Computed values

the intermediate in the aqueous cleavage of the Si-O bond of Si(OH)3-OH by HF2⁻ (2 further explicit waters, etchant at 1 mol/L, associative path; at this point: adduct) was studied in ωB97M-V/SMD//B3LYP-D4, where its WBI(Si–O_leaving) equals 0.52, its charge of the central Si in Knizia's intrinsic atomic orbital scheme equals 1.91 e, its IAO charge on the leaving O equals -0.85 e and its Wiberg bond order (WBO) of the new silicon–fluorine bond equals 0.47.
the second transition state in the aqueous cleavage of the Si-O bond of SiF3-OSiH3 (a cluster model of SiO2) by HF (6 further explicit waters, etchant at 1 mol/L, associative path; at this point: Si-O forms) was studied in ωB97M-V/SMD//B3LYP-D4, where its WBI(Si–O_leaving) equals 0.67, its charge of the central Si in Knizia's intrinsic atomic orbital scheme equals 2.02 e, its IAO charge on the leaving O equals -1.03 e and its forming-bond Si–O Wiberg index equals 0.08.
Within ωB97M-V/SMD//B3LYP-D4, the first transition state in the aqueous cleavage of the Si-O bond of SiF-O at a bridgehead of the cage Si(OSiH2O)3SiH (a cluster model of SiO2) by F⁻ (3 further explicit waters, etchant at 1 mol/L, associative path; at this point: Si-F forms) is found to have a WBI(Si–O_leaving) of 0.67, a charge of the central Si in Knizia's intrinsic atomic orbital scheme of 1.96 e, an IAO charge on the leaving O of -1.02 e and a forming-bond Si–F Wiberg index of 0.16.
Within ωB97M-V/SMD//B3LYP-D4, the second intermediate in the aqueous cleavage of the Si-O bond of Si-OH at a corner of the cage Si4O6, whose other corners bear H (a cluster model of SiO2) by water (3 further explicit waters, in pure water, associative path; at this point: adduct) is found to have a WBI(Si–O_leaving) of 0.54, a charge of the central Si in Knizia's intrinsic atomic orbital scheme of 1.86 e and an IAO charge on the leaving O of -0.83 e.
the second transition state in the aqueous cleavage of the Si-O bond of Si(C6H5)(OH)2-OSiH3 (a cluster model of a low-k film or a silane's monolayer) by water (3 further explicit waters, in pure water, associative path; at this point: H transfer) was studied in ωB97M-V/SMD//B3LYP-D4, where its WBI(Si–O_leaving) equals 0.54, its charge of the central Si in Knizia's intrinsic atomic orbital scheme equals 1.78 e and its IAO charge on the leaving O equals -1.04 e.
Within ωB97M-V/SMD//B3LYP-D4, the second transition state in the aqueous cleavage of the Si-O bond of Si(OH)3-OSO2OH (a cluster model of SiO2 in sulfuric acid) by H2PO4⁻ (3 further explicit waters, etchant at 1 mol/L, associative path; at this point: Si-O breaks) is found to have a WBI(Si–O_leaving) of 0.30, a charge of the central Si in Knizia's intrinsic atomic orbital scheme of 1.89 e and an IAO charge on the leaving O of -0.99 e.
the second intermediate in the aqueous cleavage of the Si-O bond of Si(OH)3-OHf(OH)3 (a cluster model of a silicate of Hf) by F⁻ (3 further explicit waters, etchant at 1 mol/L, associative path; at this point: adduct) was studied in ωB97M-V/SMD//B3LYP-D4, where its WBI(Si–O_leaving) equals 0.46, its charge of the central Si in Knizia's intrinsic atomic orbital scheme equals 1.91 e, its IAO charge on the leaving O equals -0.83 e and its Wiberg bond order (WBO) of the new silicon–fluorine bond equals 0.49.
Within ωB97M-V/SMD//B3LYP-D4, the third transition state in the aqueous cleavage of the Si-O bond of Si(OH)3-OH by HF2⁻ (4 further explicit waters, etchant at 1 mol/L, associative path; at this point: Si-O breaks) is found to have a WBI(Si–O_leaving) of 0.20, a charge of the central Si in Knizia's intrinsic atomic orbital scheme of 1.94 e and an IAO charge on the leaving O of -0.76 e.
Within ωB97M-V/SMD//B3LYP-D4, the third intermediate in the aqueous cleavage of the Si-O bond of SiF3-OB(OH)2 (a cluster model of borosilicate glass) by acid hydrolysis with H3O⁺ (3 further explicit waters, etchant at 1 mol/L, associative path; at this point: adduct) is found to have a WBI(Si–O_leaving) of 0.36.
the first reaction intermediate formed when the HF₂⁻ ion cleaves the Si-O bond of SiF₃-OSi(OH)₃ (a model cluster for SiO₂) in aqueous solution (6 further explicit waters, etchant at 1 mol/L, associative path; at this point: adduct) was studied in ωB97M-V/SMD//B3LYP-D4, where its WBI(Si–O_leaving) equals 0.69, its charge of the central Si in Knizia's intrinsic atomic orbital scheme equals 2.05 e and its IAO charge on the leaving O equals -1.03 e.
the SiO₂ model cluster SiF₃-OSiH₃ at the second intermediate of its silicon–oxygen bond cleavage by H₃PO₄ in aqueous medium (6 further explicit waters, etchant at 1 mol/L, associative path; at this point: adduct) was studied in ωB97M-V/SMD//B3LYP-D4, where its WBI(Si–O_leaving) equals 0.54, its charge of the central Si in Knizia's intrinsic atomic orbital scheme equals 1.93 e and its IAO charge on the leaving O equals -1.00 e.
the second transition state of water attack on the SiO₂ model cluster Si(OSiH₃)F₂-OSiH₃ in aqueous solution (Si–O cleavage pathway) (4 further explicit waters, in pure water, associative path; at this point: H transfer) was studied in ωB97M-V/SMD//B3LYP-D4, where its WBI(Si–O_leaving) equals 0.70, its charge of the central Si in Knizia's intrinsic atomic orbital scheme equals 1.95 e and its IAO charge on the leaving O equals -1.01 e.